Calculated properties

Within r2SCAN meta-GGA, substitutional Te (Te_{C}) in C (Fd-3m) (charge -1, 1 unpaired electron, Te relaxed off the site) is found to have a length of the 5th to 6th shortest Te···C contacts among C atoms neighboring Te or its site before relaxation of 2.17 Å, a Te–C stretching force constant for the 5th to 6th nearest C among the neighbors of Te and of its initial site of 8.0 eV/Å², a distance r(Te–C) to the 7th nearest C (counting atoms neighbouring Te or its site before relaxation) of 2.29 Å and a Te–C bond-stretching force constant (7th closest C atom among the neighbours of Te and of its original site) of 10.6 eV/Å².